* TiSn4S9Se in P3m1: DFT-LDA formation energy -0.67 eV per atom